baddeleyite (ZrO$_2$), complex formed by Ge on the Zr site and C on the O site, global-minimum configuration found for each charge state by hybrid DFT (HSE06) (remark: its two charges lie on unlike sites or axes; not checked against measurements) -> ε(2+/2-) − E$_v$ 3.34 eV, rate of change with pressure of E$_T$ − E$_V$ for the (+2/-2) level -1 meV/GPa, shift per unit pressure of the (+2/-2) trap depth measured from the conduction band edge, E$_C$ − E$_T$ -2 meV/GPa
P at the coherent Σ3 (112)[1-10] twin STGB of W (bcc), on W sites, solute coverage 1.36 atoms/nm² by PBEsol+SOC + Landauer transport (remark: the same calculation in r2SCAN missed its lab check on pure metals' clean boundaries; the functionals differ widely on the added resistance; may not be converged) -> excess specific resistance relative to the clean boundary 0.14 fΩ m², resistance–area product (RA) 1.33 fΩ m², mean electron reflection probability 50.9 %, areal Landauer conductance 0.3838 ×10¹⁵ S/m²
ordered Hf$_{0.5}$Zr$_{0.5}$O$_2$ [Pc, No. 7], complex formed by a missing O atom and Ta on the Hf site, polar orthorhombic phase, Hf and Zr in alternate (001) planes, charge 0, spin 1/2, on the O site with 2 Hf and 2 Zr at a mean 2.19 Å, about C1 symmetry, nucleus: O with 2 Hf at 2.03 to 2.13 Å and 1 Zr at 2.16 Å, 3.5 Å from the atom with the most spin by hybrid DFT (HSE06) -> N$_p$↑ − N$_p$↓ in the atom's PAW sphere 0.006 electrons
cubic diamond (C), complex formed by a N substitutional and a Be substitutional, charge +1, spin 1, about C3v symmetry, nucleus: C with 4 C at 1.53 to 1.55 Å, 2.42 Å from the atom with the most spin, mean of 3 alike by r2SCAN on HSE06 geometries (remark: in a test radical the isotropic part was over 25% off the all-electron value) -> A$_{iso}$(¹³C) 6.39 MHz, ¹³C anisotropic hyperfine parameter b (A∥ = a + 2b) 2.11 MHz